Simulation summary

* Pt2Au [I4/mmm], (110) surface, 5.9 Å film: HSEsol (remark: doubtful: it includes the strain energy of another functional's geometry) surface energy 1.94 J/m²
* Hf2TiN [Immm], (100) surface plane, t_film = 11.3 Å: HSE12s (remark: doubtful: it includes the strain energy of another functional's geometry) surface energy 2.65 J/m²
* Au5Cu2 [C2/c], (001) surface plane, t_film = 7.3 Å: HSE06 (remark: doubtful: it includes the strain energy of another functional's geometry) surface energy 1.01 J/m²
* Al3BNP3 [Cm], (010) surface plane, t_film = 5.2 Å: r2SCAN+D4 surface energy 0.97 J/m²
* CsScS2 [P63/mmc], (11-20) surface plane, t_film = 5.7 Å: PBEsol surface energy 0.54 J/m²
* BaGa3Al [I4mm], (100) surface plane, t_film = 6.8 Å: HSE06 (remark: doubtful: it includes the strain energy of another functional's geometry) surface energy 0.78 J/m²
* Ta5Mo4Pt [P4/mmm], (101) surface plane, t_film = 6.3 Å: HISS (remark: doubtful: it includes the strain energy of another functional's geometry) surface energy 3.45 J/m²
* AgCu6 [Immm], (010) surface plane, t_film = 7.0 Å: HSE06 (remark: doubtful: it includes the strain energy of another functional's geometry) surface energy 1.27 J/m²
* In3Ga2PSb4 [R3m], (11-20) surface, 8.8 Å film: HSE06 (remark: doubtful: it includes the strain energy of another functional's geometry) surface energy 0.33 J/m²
* Hg2ZnS3 [Cmc21], (010) surface, 7.0 Å film: PBEsol surface energy 0.27 J/m²
* SrRuGe3 [P63/mmc], (11-20) surface plane, t_film = 9.2 Å: r2SCAN+rVV10 surface energy 1.28 J/m²
* Hf2PdCu [P4/mmm], (110) surface, 9.2 Å film: HISS (remark: doubtful: it includes the strain energy of another functional's geometry) surface energy 1.80 J/m²
* InGa3N2As2 [Cm], (010) surface plane, t_film = 3.6 Å: HSE03 (remark: doubtful: it includes the strain energy of another functional's geometry) surface energy -0.11 J/m²
* ordered W0.75Mo0.25C [P-6m2], (11-20) surface plane, t_film = 7.2 Å: HSE06 (remark: doubtful: it includes the strain energy of another functional's geometry) surface energy 4.15 J/m²
* YRuSi [P4/nmm], (100) surface plane, t_film = 18.7 Å: HISS (remark: doubtful: it includes the strain energy of another functional's geometry) surface energy 1.97 J/m²
* Ru3RhAl4 [P4/mmm], (110) surface, 6.3 Å film: r2SCAN+SOC (remark: doubtful: it includes the strain energy of another functional's geometry) surface energy 2.40 J/m²